Simulation summary

Na3TaO4 [C2/c] by r2SCAN meta-GGA -> ΔEf -2.52 eV/atom